First-principles data

DFT-HSE06 gives a Si dangling bond (backed by two Si and one Ge, a centre of the Pb family) near the interface of SiO2 on Si0.75Ge0.25(001) pseudomorphic to Si (0.9 Å into the Si0.75Ge0.25 from interface 1, total charge 0, reaction: Si-H + H2S → Si-SH + H2) (remark: one path at one site in one model; the reactants have a lower arrangement; not checked against measurements) a reactant-state energy measured from the neutral passivated site and a gas-phase H2S molecule at infinite separation of 1.03 eV.